Calculated properties

Task: estimate the r2SCAN+rVV10 result for the yttrium indium telluride YInTe2 (R-3m).
Answer: average Bader volume of Y 16.7 Å3, average Bader volume of In 29.4 Å3 and average Bader volume of Te 43.4 Å3

Task: estimate the r2SCAN result for TiTaNi6 (P-6m2).
Answer: average Bader volume of Ti 9.0 Å3, average Bader volume of Ta 12.4 Å3 and average Bader volume of Ni 12.0 Å3

Q: What does r2SCAN give for the cadmium gold oxide CdAu2O4 (I41/a)?
A: The average Bader volume of Cd is 14.2 Å3, the average Bader volume of Au is 15.1 Å3 and the average Bader volume of O is 11.2 Å3.

Q: What does r2SCAN give for the scandium copper oxide Sc6Cu2O (P21/c)?
A: The average Bader volume of Sc is 13.4 Å3, the average Bader volume of Cu is 32.7 Å3 and the average Bader volume of O is 12.4 Å3.

Task: estimate the r2SCAN+rVV10 result for CsTl5Bi2 intermetallic (Immm).
Answer: average Bader volume of Cs 40.4 Å3, average Bader volume of Tl 33.5 Å3 and average Bader volume of Bi 38.7 Å3

Q: What does r2SCAN give for ScMnCo4 intermetallic (F-43m)?
A: The average Bader volume of Sc is 10.1 Å3, the average Bader volume of Mn is 13.2 Å3 and the average Bader volume of Co is 13.7 Å3.

Task: estimate the r2SCAN result for L10 iron platinum (P4/mmm).
Answer: average Bader volume of Fe 10.1 Å3 and average Bader volume of Pt 17.7 Å3

Q: What does r2SCAN+U give for Sr2ScMoO6 (P21/c)?
A: The average Bader volume of Sr is 16.0 Å3, the average Bader volume of Sc is 8.1 Å3, the average Bader volume of Mo is 9.1 Å3 and the average Bader volume of O is 13.3 Å3.

Task: estimate the r2SCAN result for tungsten digermanide (I4/mmm).
Answer: average Bader volume of W 15.8 Å3 and average Bader volume of Ge 14.7 Å3

Q: What does r2SCAN+rVV10 give for Ba3Bi2 intermetallic (I-42d)?
A: The average Bader volume of Ba is 33.7 Å3 and the average Bader volume of Bi is 61.6 Å3.

Q: What does r2SCAN give for Pd8Ge (I4/mmm)?
A: The average Bader volume of Pd is 15.0 Å3 and the average Bader volume of Ge is 13.2 Å3.

Task: estimate the r2SCAN result for Fe2Rh7Pt2 intermetallic (P-1).
Answer: average Bader volume of Fe 9.9 Å3, average Bader volume of Rh 14.2 Å3 and average Bader volume of Pt 16.4 Å3

Q: What does r2SCAN give for the scandium iron rhodium antimonide ScFeRh2Sb2 (Pmn21)?
A: The average Bader volume of Sc is 11.1 Å3, the average Bader volume of Fe is 13.3 Å3, the average Bader volume of Rh is 21.2 Å3 and the average Bader volume of Sb is 24.8 Å3.

Task: estimate the r2SCAN result for MgRuZn (Imma).
Answer: average Bader volume of Mg 6.2 Å3, average Bader volume of Ru 24.8 Å3 and average Bader volume of Zn 16.1 Å3

Task: estimate the r2SCAN result for the scandium niobium phosphide ScNbP (Pnma).
Answer: average Bader volume of Sc 11.2 Å3, average Bader volume of Nb 18.1 Å3 and average Bader volume of P 21.9 Å3

Q: What does r2SCAN give for the yttrium platinum boride Y2Pt6B (P-3m1)?
A: The average Bader volume of Y is 12.8 Å3, the average Bader volume of Pt is 19.5 Å3 and the average Bader volume of B is 5.7 Å3.

Task: estimate the r2SCAN result for Mg5Rh6Ga intermetallic (Immm).
Answer: average Bader volume of Mg 5.1 Å3, average Bader volume of Rh 22.7 Å3 and average Bader volume of Ga 12.0 Å3

Task: estimate the r2SCAN+U result for CaV3P4O14 (P21/c).
Answer: average Bader volume of Ca 12.7 Å3, average Bader volume of V 10.3 Å3, average Bader volume of P 2.8 Å3 and average Bader volume of O 14.3 Å3

Task: estimate the r2SCAN result for Ti4CuSnC2 (P-6m2).
Answer: average Bader volume of Ti 9.8 Å3, average Bader volume of Cu 20.1 Å3, average Bader volume of Sn 25.1 Å3 and average Bader volume of C 13.4 Å3

Q: What does r2SCAN+rVV10 give for the barium silver aluminum telluride BaAg2AlTe4 (I-42m)?
A: The average Bader volume of Ag is 24.8 Å3, the average Bader volume of Ba is 27.9 Å3, the average Bader volume of Al is 7.9 Å3 and the average Bader volume of Te is 41.0 Å3.

Q: What does r2SCAN give for Mg5Zn2 intermetallic (C2/c)?
A: The average Bader volume of Mg is 9.5 Å3 and the average Bader volume of Zn is 47.2 Å3.

Q: What does r2SCAN+rVV10 give for the potassium lithium scandium chloride KLiScCl5 (C2/c)?
A: The average Bader volume of K is 22.0 Å3, the average Bader volume of Li is 3.6 Å3, the average Bader volume of Sc is 9.6 Å3 and the average Bader volume of Cl is 34.0 Å3.

Task: estimate the r2SCAN+rVV10 result for the cesium yttrium gallium iodide Cs2YGaI6 (Fm-3m).
Answer: average Bader volume of Cs 45.4 Å3, average Bader volume of Y 15.6 Å3, average Bader volume of Ga 21.4 Å3 and average Bader volume of I 54.1 Å3

Task: estimate the r2SCAN+rVV10 result for Ag2CsSbCl6 (R3).
Answer: average Bader volume of Cs 37.5 Å3, average Bader volume of Ag 20.1 Å3, average Bader volume of Sb 20.2 Å3 and average Bader volume of Cl 30.1 Å3